Calculations on Al_Zn^× (next to 2 Al and 10 Zn) in Zn7Al in Fm-3m (Al-rich case, periodic cell with 32 atoms) with PET-OMAD-S (machine-learned potential) yield a defect formation enthalpy ΔH_f of 0.1 eV.
Calculations on v_Ge^× in GeSi5 in P2 (Ge-rich case, periodic cell with 48 atoms) with DFT-PBEsol yield a defect formation enthalpy ΔH_f of 3.4 eV.